ordered In₀.₅Ga₀.₅P₀.₅As₀.₅ in R3m, (112̄0) face, 6.2-Å-thick slab / LDA / conduction band minimum below the vacuum level: 4.8 eV
ordered Ti₂TaMo₀.₅W₀.₅Si₄ in Amm2 / r²SCAN / mean W–neighbor distance (12 nearest neighbors): 2.765 Å
YAl3P4 in Cm / PBEsol / volume: 23 Å³/atom
YTaO₄ (yttrium orthotantalate) in I4̄m2 / r²SCAN / calculated band gap E_g: 3.1 eV; vs lab value: YTaO4 (phase not stated): optical gap = 5.0 eV (luminescence excitation spectrum)